Calculated properties

r2SCAN run on PtY in Pm-3m, No. 221, (111) face finished: E_vac − EF = 3.2 eV
r2SCAN run on rutile TaO2 in P42/mnm, (100) surface finished: E_vac − EF = 4.4 eV
r2SCAN run on CRu3Sr in Pm-3m, No. 221, (110) face finished: E_vac − EF = 3.2 eV
r2SCAN run on CuSn3Zr5 in P63/mcm, No. 193, (10-10) face finished: E_vac − EF = 4.3 eV
r2SCAN+rVV10 run on Ca3H2La8N9 in P-1, No. 2, (20-1) face finished: E_vac − EF = 2.0 eV
r2SCAN run on TbAlCH in R-3m, No. 166, (10-17) face finished: E_vac − EF = 2.1 eV
r2SCAN run on AcInSi in Imma, No. 74, (101) face finished: E_vac − EF = 2.5 eV
r2SCAN run on BaGe2Mg2 in I4/mmm, No. 139, (112) face finished: E_vac − EF = 3.6 eV
PBE run on Ba2Pt in R-3m, No. 166, (0001) face finished: E_vac − EF = 2.4 eV
r2SCAN run on HPt2Sr2 in Pmmn, No. 59, (001) face finished: E_vac − EF = 2.3 eV
r2SCAN run on Heusler GaNi2Sc, (110) face, no spin finished: E_vac − EF = 3.9 eV
PBE run on BaPt in P63/mmc, No. 194, (10-10) face finished: E_vac − EF = 1.8 eV
r2SCAN run on MoAl12 in Im-3, (211) surface finished: E_vac − EF = 4.2 eV
PBE run on LaY in P4/nmm, No. 129, (110) face finished: E_vac − EF = 2.8 eV
PBE run on CsPt3 in P63/mmc, No. 194, (0001) face finished: E_vac − EF = 1.8 eV
r2SCAN run on LaIrGaSnSi in P4/nmm, (101) surface finished: E_vac − EF = 3.3 eV
PBE run on C11b Ni2Ta, (110) face, no spin finished: E_vac − EF = 4.8 eV
r2SCAN run on NiSi3Sr in I4mm, No. 107, (100) face, no spin finished: E_vac − EF = 3.7 eV
r2SCAN run on TiPt2H in I-4m2, (001) surface finished: E_vac − EF = 4.6 eV
r2SCAN run on Al4Ca4Co2Si9 in P-3m1, No. 164, (01-13) face, no spin finished: E_vac − EF = 4.2 eV
PBE run on CdLa2Pt2 in P4/mbm, No. 127, (100) face finished: E_vac − EF = 3.4 eV
r2SCAN+rVV10 run on CsIr2P2 in I4/mmm, No. 139, (001) face finished: E_vac − EF = 1.6 eV
r2SCAN run on tetragonal WSi2 in I4/mmm, (101) surface finished: E_vac − EF = 5.1 eV; vs experiment: WSi2 (I4/mmm): work function 4.7 eV (approximate mid-value of reported values)
r2SCAN run on Ca2Si3 in Cmcm, No. 63, (010) face finished: E_vac − EF = 1.8 eV